Calculated properties

Compound  Space group  System  Method  Remark  E_vac − E_VBM [eV]
NbRbFr2Te4(100)  I-42m  18.4 Å slab  BEEF-vdW  doubtful: the cells may differ in a second way, such as a distortion that only some of them made, so their differences needn't come from the stated change  4.94